In3AsSb2 (space group Imm2) / GGA-PBEsol / G_VRH 22.26 GPa / E_VRH 57.57 GPa / polycrystalline Poisson's ratio ν (Hill average) 0.293 / Vickers hardness HV from an empirical formula 3.361 GPa / polycrystalline longitudinal sound velocity 3.667 km/s / vt (polycrystal) 1.983 km/s